CoPt₂ in I4₁/amd, (001) face, 5.7 Å thick film / PBEsol+SOC (remark: doubtful: it includes the strain energy of another functional's geometry) / γ_surf 2.74 J m-2
Ti₂RuB₂ in P4/mbm, (100) face, 8.7 Å thick film / r2SCAN+rVV10 / γ_surf 4.04 J m-2
MnFeAs in P-62m, (10-10) surface, 16.1 Å film / r²SCAN / γ_surf 1.34 J m-2
Ag₂PdSnF₈ in P-1, (110) face, 3.7 Å thick film / vdW-DF-cx (remark: doubtful: it includes the strain energy of another functional's geometry) / γ_surf 0.26 J m-2
Nb₅W₂ in I4/mmm, (100) face, 8.0 Å thick film / PBEsol / γ_surf 3.12 J m-2
Ca₆Zn₅Sn in Immm, (001) face, 7.7 Å thick film / PBEsol / γ_surf 0.77 J m-2
Y6RuRh5 in Cmmm, (010) surface, 14.3 Å film / r²SCAN / γ_surf 1.44 J m-2
BeHgS₂ in Pmn2₁, (010) face, 15.3 Å thick film / PET-MAD-S 1.6 (machine-learned potential) / γ_surf 0.33 J m-2
CaYPt₂ in P4/mmm, (110) face, 9.8 Å thick film / PET-OMat-S (machine-learned potential) / γ_surf 0.85 J m-2
InTeS in P21/c, (010) surface, 10.4 Å film / r²SCAN / γ_surf 0.23 J m-2
MgHfSn₂ in R-3m, (11-20) face, 8.3 Å thick film / AM05 (remark: doubtful: it includes the strain energy of another functional's geometry) / γ_surf 1.02 J m-2
NaReF₆ in Fm-3m, (001) face, 8.4 Å thick film / SevenNet-0 (machine-learned potential) / γ_surf 0.11 J m-2
MgSc₂O in R3m, (11-20) face, 4.8 Å thick film / r²SCAN / γ_surf 1.23 J m-2
Fe₄Pt₂Pd₂Ni in C2/m, (100) face, 21.5 Å thick film / PBEsol / γ_surf 2.24 J m-2
Au₈Al in C2/m, (100) face, 4.4 Å thick film / HSE06 (remark: doubtful: it includes the strain energy of another functional's geometry) / γ_surf 0.98 J m-2
Mg4NiO5 in C2/m, (100) surface, 4.3 Å film / rigid-ion Morse (force field) / γ_surf 2.98 J m-2